Simulation summary

[HSE06] near-interfacial H_i defect in an a-Y₂O₃/a-SiO₂ stack, within amorphous SiO₂, 1.3 Å off interface 1, attached to 1 O in charge state q = +1, to 1 Si in charge state q = -1 (remark: one site in one model; a metastable level; includes a wider rearrangement of the stack; not converged with the cell's size; this method missed its lab check): E_t − E_v (0/-1), a-Y₂O₃ = 0.76 eV, CTL (0/-1) depth below the a-Y₂O₃ CBM = 4.39 eV, E_t − E_v (0/-1), a-SiO₂ = 2.18 eV, CTL (0/-1) depth below the a-SiO₂ CBM = 5.29 eV